Crystal; Symmetry; System; Functional; Remark; Result
proustite silver orthothioarsenite; -; -; r2SCAN; -; "n-type DOS effective mass 1.1 mₑ; Nc at 300 K 2.9e+19 cm^-3; CB1–CB2 separation 0.46 eV; valence-band hole effective mass 0.57 mₑ; hole DOS effective mass 0.60 mₑ; 300 K effective density of valence-band states NV 1.2e+19 cm^-3"
Li₂BeTiO₄; I4̄; -; HSE06; -; calculated bandgap energy 6.80 eV
Sr₃Mg₄Si₄; Immm; -; r2SCAN; -; "real dielectric function ε1(633 nm) 24; Im(ε) at 633 nm 17"
Sc₃RhIn₃Si₂; P6̄2m; -; r2SCAN; -; "principal component of the electric field gradient at the scandium site 1.09 ×10²¹ V/m²; ηQ(Sc) 0.93; magnitude of CQ(Sc) 5.77 MHz; Sc NQR frequency ν_NQR (highest line) 1.12 MHz; principal component of the electric field gradient at the rhodium site 2.98 ×10²¹ V/m²; ηQ(Rh) 0.00"
C₈H₇N₃O; P2₁/c; -; r2SCAN+rVV10; -; "distance to the convex hull 235 meV atom⁻¹; E_coh 5.10 eV per atom; theoretical density 1.52 g/cm³"
RbZnPuTe₃; Cmcm; -; r2SCAN+rVV10; -; "average QTAIM charge of Rb 0.80 e; average QTAIM charge of Zn 0.52 e; average QTAIM charge of Pu 1.59 e; average QTAIM charge of Te -0.97 e"
La4SbTe3; I4/mmm; -; r2SCAN+rVV10; -; V/N 34.0 Å³ per atom
Pd₁₃Te₃; Fd3̄m; -; r2SCAN; metallic, and in good metals electrons carry most of the heat; "κe (Wiedemann–Franz, 300 K) 16 W m⁻¹ K⁻¹; bulk-to-shear modulus ratio 6.16; compressional wave velocity 4.01 km/s; transverse wave speed cT 1.46 km/s; average sound velocity 1.66 km/s; Debye temperature 195 K; κL,min 0.60 W m⁻¹ K⁻¹"
Sc₄Ru₂RhSn; R3̄m; 119Sn nuclear gamma resonance (NGR) spectrum; r2SCAN; -; "Sn isomer shift δ (vs. CaSnO₃ or SnO₂) 1.69 mm/s; quadrupole splitting ΔEQ of Sn 0.03 mm/s; principal component of the electric field gradient at the tin site -0.33 ×10²¹ V/m²; ηQ(Sn) 0.00"
Y8RhZn2; C2/m; -; r2SCAN; -; "stiffness coefficient c11 86.1 GPa; stiffness coefficient c12 36.0 GPa; stiffness coefficient c13 42.8 GPa; stiffness coefficient c22 79.0 GPa; stiffness coefficient c23 37.0 GPa; stiffness coefficient c33 86.8 GPa"
CuCo₃(PO₄)₄; Pm; -; HSE06; -; calculated lowest direct bandgap 1.71 eV
SrAl₂(SeO₃)₄; P1̄; -; HSE06; -; calculated bandgap energy 5.66 eV